DFT results

Formula & Symmetry & Case & Theory & Remark & Result \\
\hline
cubic CuNiTiZn & F-43m, no. 216 & Sc at the Ti position (Sc$_{Ti}$), on 1 of 8 sublattice sites & DFT (PBEsol) & - & density of states within about 0.4 eV of the Fermi level 0.695 states/eV per atom \\
Au$_2$Ni & - & slab model of the (001) surface, thickness ≈ 13 Å & hybrid DFT (HSE06) & doubtful & work function 4.7 eV \\
Ca2SnS2O2 & Pbam & - & MACE-MPA-0 (machine-learned potential) & - & formation energy -1.8 eV per atom \\
tetragonal AgIn$_5$S$_4$Se$_4$ & P-42m, no. 111 & Zr at the In position (Zr$_{In}$) (next to 2 S and 2 Se), on 1 of 10 sublattice sites & DFT (r2SCAN) & - & substitution energy -1.1 eV \\
rhombohedral CCdN$_2$ & R-3m, no. 166 & - & RS-DDH & - & theoretical widest gap near the Fermi level 4.303 eV; theoretical gap between filled and empty levels 4.303 eV \\
orthorhombic CdCu$_2$S$_2$SiTe$_2$ & Fmm2, no. 42 & (110) face, 14.4 Å thin film & DFT (PBEsol) & - & ionization energy 5.0 eV \\
monoclinic Cu$_2$Sn$_7$Sr$_3$ & P2/m, no. 10 & neutral vacancy on the Sn sublattice (V$_{Sn}$) (site 3 of 4), 24 atoms per supercell & DFT (PBEsol) & - & density of states within about 0.4 eV of the Fermi level 0.414 states/eV per atom \\
ZrTiMoCu & F-43m & Cr substituting for Ti, 1 in 8 & DFT (r2SCAN) & - & density of states within about 0.4 eV of the Fermi level 0.739 states/eV per atom; spin polarisation near the Fermi level 7.82 %; largest spin moment on one atom 3.053 μB \\